Computed values

Task: estimate the LDA result for tetragonal (P42/nmc) HfO2:Sc with Sc at a cation-site fraction of 6.25% and compensating V_O at an O-site fraction of 1.56% (film constrained in plane to the (111) net of the polar phase, biaxially strained by +3%, own lowest-energy orientation, alloy modeled by one Hf30Sc2O63 SQS) (remark: the same calculation in r2SCAN+rVV10 missed its lab check; the tetragonal cell is distorted, and is tetragonal only on average).
Answer: average low-frequency dielectric constant at constant strain 28.1, static εzz at fixed strain, z along the film normal and the fourfold axis at about 55° to z 21.7, lowest principal low-frequency permittivity at constant strain, electronic plus ionic 18.8, intermediate principal low-frequency dielectric constant at constant strain, ionic plus electronic 24.9 and maximum principal value of the clamped static dielectric tensor (constant strain) 40.5

Task: estimate the LDA result for polar orthorhombic (Pca21) Hf0.5Zr0.5O2 with Ge on 6.25% of the cation sites ((001) film at +2% biaxial strain, one quasi-random Hf15Zr15Ge2O64 cell, single domain, axis 1 the long one and 3 along the polarization as counted from fluorite) (remark: not checked against measurements).
Answer: stiffness coefficient C44 81 GPa, stiffness coefficient C55 51 GPa and stiffness coefficient C66 90 GPa

Q: What does PBE0-D3(BJ)/SMD//B3LYP-D4 give for the aqueous oxidation of the Si-Si bond of SiH(OH)-SiH2 in the ring SiH(OH)(SiH2)3 (a cluster model of amorphous silicon) by peracetic acid (3 further explicit waters, etchant at 1 mol/L, multistep oxidation) (remark: this method missed its lab check; the change with temperature is unreliable)?
A: The common logarithm of the transition-state theory (TST) rate per bond per second in 1 molar etchant at 80 °C is 1.6.

Q: What does transition-state theory on r2SCAN+rVV10 give for the etch step (*O)3Si(SH) + HCl(g) → (*O)2SiCl(SH) + *OH (HCl breaking the Si-O back bond) on hydroxylated α-cristobalite SiO2(101) (4.9 OH/nm², single silanols) (in-plane cell area of 1.63 nm²) (remark: this method missed its lab check on barriers)?
A: The log10(r/s⁻¹) for barrier crossing per vacant site from the gas at 1 Torr and 25 °C is -21.9, the log10(r/s⁻¹) for barrier crossing per vacant site from the gas at 1 Torr and 250 °C is -11.5, the log10(r/s⁻¹) for barrier crossing per vacant site from the gas at 1 Torr and 600 °C is -5.9, the log10(k/s⁻¹) for barrier crossing from the adsorbed state at 25 °C is -17.9, the log10(k/s⁻¹) for barrier crossing from the adsorbed state at 250 °C is -4.8 and the log10(k/s⁻¹) for barrier crossing from the adsorbed state at 600 °C is 2.1.